Computed values

Co3CsO6 (No. 12) / LDA (remark: doubtful: the smearing may have much effect on the result) / spin polarisation near the Fermi level: -40.19 % / largest spin moment on one atom: 0.451 μB
AgAuMn (No. 107), (110) face, 11.7 Å film / r²SCAN (remark: doubtful) / spin polarisation near the Fermi level: -22.76 %
Pd3Pt12Cr (No. 123), substitutional Fe on the Pt site (site 2 of 5), 4.17% Fe / PBEsol / spin polarisation near the Fermi level: 10.28 % / net spin moment of the cell: 9.241 μB / largest spin moment on one atom: 3.318 μB